Within r²SCAN+U, MnF$_{2}$(111) [Fm$\bar{3}$m] is found to have a surface formation energy of 0.5 J/m^2. Within r²SCAN, monoclinic Cr$_{5}$Te$_{8}$(11$\bar{1}$) is found to have a surface formation energy of 0.4 J/m^2. Within r²SCAN+U+rVV10, the (10-11) surface of Ti2SnO6 [P-31m] is found to have a surface formation energy of 1.2 J/m^2. Within r²SCAN, Ba$_{3}$SrSn$_{2}$O$_{6}$(02$\bar{2}$1) [P$\bar{3}$m1] (remark: perhaps lowered by a distortion) is found to have a surface formation energy of 0.7 J/m^2.